Simulation summary

Q: What does r²SCAN+rVV10 with HSE06 band edges give for a BiOCl(001)/MgSe2(100) heterostructure?
A: The VBO (BiOCl relative to MgSe2) is -2.57 eV and the CBO (BiOCl relative to MgSe2) is -1.87 eV.

Q: What does r²SCAN+rVV10 with HSE06 band edges give for a KBr(100)/BaSe(100) heterostructure?
A: The VBO (KBr relative to BaSe) is -1.95 eV and the CBO (KBr relative to BaSe) is 0.899 eV.